DFT results

According to HSE06 hybrid DFT, the lanthanum yttrium lutetium oxide LaYLu$_{2}$O$_{6}$ (Pmn2$_{1}$) (remark: doubtful: it includes the strain energy of another functional's geometry) has an enthalpy of mixing ΔH$_{mix}$ from the Pnma end members LaLuO$_{3}$ and YLuO$_{3}$ of 4.025 meV atom⁻¹.